When InGeTe3 in P-31m is calculated with AMSET without the carriers' screening of phonons (r2SCAN's bands fitted to HSE06's, with spin-orbit coupling), the AMSET-predicted Seebeck coefficient α at 900 K for 10¹⁹ cm⁻³ electron doping is -431 uV/K, the polar optical phonon scattering rate of electrons in the pure crystal at 900 K is 128.0 per ps and the fraction of electron scattering due to polar phonons in the pure crystal at 900 K is 90 %.
When Cd3BeTe4 in P-43m is calculated with AMSET without the carriers' screening of phonons (r2SCAN's bands fitted to HSE06's, with spin-orbit coupling), the AMSET-predicted Seebeck coefficient α at 900 K for 10¹⁹ cm⁻³ electron doping is -197 uV/K, the polar optical phonon scattering rate of electrons in the pure crystal at 900 K is 99.0 per ps and the fraction of electron scattering due to polar phonons in the pure crystal at 900 K is 93 %.